DFT results

| Formula | Case | Functional | Remark | Core-level Ru 3d5/2 binding energy (from the Fermi level, calibrated to one measured line) [eV] | Core-level Ru 3d5/2 binding-energy shift (relative to the substrate's own line) [eV] | Initial-state part of the Ru 3d5/2 shift (relative to the substrate's own line) [eV] | Final-state (screening) part of the Ru 3d5/2 shift (relative to the substrate's own line) [eV] |
|---|---|---|---|---|---|---|---|
| (0001) surface of ruthenium with every fcc hollow occupied by one hydrogen atom | surface Ru atom (bonded to 3 H and 9 Ru, and to Co of the adsorbate; level with the adsorbate-free surface's top heavy atom) beside reacted Co(CO)3(NO) (turned into C3HCoNO4 (with H from the slab, on H and Ru)), surface concentration Γ = 0.99 nm⁻² | r2SCAN ΔSCF on r2SCAN+rVV10 geometries | its lab check passed, but had no case like this; other products may be lower | 279.72 | -0.28 | -0.25 | -0.03 |